First-principles data

| compound | space group | system | theory | remark | result | experimental value |
|---|---|---|---|---|---|---|
| Ag1 Au6 Fe2 | C2/m | - | EAM (force field) | - | bulk modulus B 173 GPa | - |
| Nb7 Sn1 | I4/mmm | -1.2% isotropic strain within the (110) plane | PBEsol | - | computed VBM–CBM gap 0.0 eV | - |
| Ni2 Ru1 Sc4 Zn1 | R-3m | - | WC | doubtful: the k-mesh, or the interpolation on it, may be too coarse | density of states within about 0.2 eV of the Fermi energy 0.607 states/eV per atom | - |
| Ta2MoWCo8 | P-4m2 | - | AM05 | - | power reflection coefficient at 589 nm 59.75 %; RI at 589 nm 2.716; optical constant k at λ = 589 nm 3.631; RI at 193 nm 1.164; optical constant k at λ = 193 nm 2.557 | - |
| Ba4 O12 Ti1 Zr3 | P4/mmm | 4 GPa | PBEsol | - | cell volume per atom 14 Å³/atom | - |
| ordered AlP0.25As0.75 | Amm2 | - | WC | - | bulk modulus B 76 GPa | - |
| Ca3 Hf1 O8 Sr3 | C2/m | -1% axial strain in the [001] direction | r2SCAN | - | electron effective mass 0.68 m_e | - |
| chalcopyrite AGS | I-42d | - | PBEsol | - | onset of the high-absorption region (α ≥ 10/μm) 2.287 eV; power reflection coefficient at 589 nm 27.34 %; RI at 589 nm 3.150; optical constant k at λ = 589 nm 0.343; RI at 193 nm 2.376; optical constant k at λ = 193 nm 1.989 | refractive index 2.4 (chalcopyrite, mid-infrared) |
| Al2 Bi1 La1 O6 | P4/mmm | - | WC | doubtful | orientationally averaged effective hole mass (harmonic average) 1.209 m_e | - |
| Co2 Ni1 Pd1 Sn4 | Amm2 | - | PET-OMat-S (machine-learned potential) | - | bulk modulus B 96 GPa | - |
| U1 V2 | Fd-3m | +1.5% axial strain in the [001] direction | r2SCAN | - | cell volume per atom 16 Å³/atom | - |
| Fe3 Mn13 | Amm2 | -1.2% isotropic strain within the (100) plane | MEAM (force field) | - | cell volume per atom 12 Å³/atom | - |